DFT results

Calculations on K$_4$CdAsP (P2$_1$/m, #11) with r²SCAN yield a shear elastic modulus of 8 GPa and a tensile modulus of 21 GPa.